hexagonal InKO2 in #194, carriers: electrons
functional: PBEsol, with the gap widened to HSE06's
high-frequency dielectric constant with the band gap corrected to the HSE06 value: 3.5
static dielectric constant ε0 with a scissor correction to the HSE06 gap: 10.2

LiRaF3 in Pm-3m, carriers: electrons
functional: PBEsol, with the gap widened to HSE06's
high-frequency dielectric constant with the band gap corrected to the HSE06 value: 2.5
static dielectric constant ε0 with a scissor correction to the HSE06 gap: 14.6

ZnO in P42/mnm, carriers: electrons
functional: PBEsol, with the gap widened to HSE06's
high-frequency dielectric constant with the band gap corrected to the HSE06 value: 3.9
static dielectric constant ε0 with a scissor correction to the HSE06 gap: 8.7

trigonal W2B2Se5S in #156, carriers: holes
functional: PBEsol, with the gap widened to HSE06's
high-frequency dielectric constant with the band gap corrected to the HSE06 value: 9.8
static dielectric constant ε0 with a scissor correction to the HSE06 gap: 10.2

monoclinic Au2AgCsS2 in #12
functional: PBEsol, with the gap widened to HSE06's
high-frequency dielectric constant with the band gap corrected to the HSE06 value: 5.2
static dielectric constant ε0 with a scissor correction to the HSE06 gap: 7.7

spinel Cd2SiO4, carriers: electrons
functional: PBEsol, with the gap widened to HSE06's
high-frequency dielectric constant with the band gap corrected to the HSE06 value: 3.8
static dielectric constant ε0 with a scissor correction to the HSE06 gap: 10.9